Q: What does CCSD(T) with measured sublimation enthalpies give for the net deposition reaction MoCl5 (g) + 5⁄2 H2O (g) -> Mo (s) + 5⁄4 O2 (g) + 5 HCl (g)?
A: The reaction enthalpy ΔH at T = 298 K is 5.36 eV.